Calculations on a Cl atom (in Cl5W; bonded to W; Cl-W 2.31 Å) of reacted WCl6 (split into Cl5W (on O and Zr) and Cl (on Zr)) on clean monoclinic ZrO$_{2}$($\bar{1}$11) surface (adsorbate coverage of 0.75 per nm²) with PBEsol ΔSCF on r2SCAN+rVV10 geometries (remark: not checked against measurements; other products may be lower; less sure, as electrons probably drifted into a level that the hole pulls down) yield a Cl 2p3/2 core-electron binding energy shift (ΔCEBE) relative to Cl bound to W in an isolated WCl$_{6}$ molecule of -1.47 eV.
Calculations on a Cl atom (in C2H7Cl2HfN2; bonded to Hf; accepting an H bond from O; one of 2 alike) of the adsorbed product of the step O-HfCl3* + Me2NNH2 → O-HfCl2(NHNMe2)* + HCl (earlier: HfCl4 binds at O-H and loses Cl as HCl) on α-cristobalite SiO$_{2}$(101) surface with 4.9 single silanol groups per nm² (adsorbate coverage of 0.61 per nm²) with HSE06 ΔSCF on r2SCAN+rVV10 geometries (remark: not checked against measurements; the product may have lower forms) yield a Cl 2p3/2 core-electron binding energy shift (ΔCEBE) relative to Cl bound to Hf in an isolated HfCl$_{4}$ molecule of -1.55 eV.